Computed values

Within r²SCAN+D3(BJ), the (100) face of Y4SiAs2Se (I-4m2) (8.6 Å film) is found to have a WF of 3.67 eV. The (100) face of CoNi3 (Imm2) (3.7 Å film) was studied in HSE06 hybrid DFT (remark: doubtful: the run may have ended in a false, metastable or unconverged electronic or spin state), where its WF equals 4.21 eV.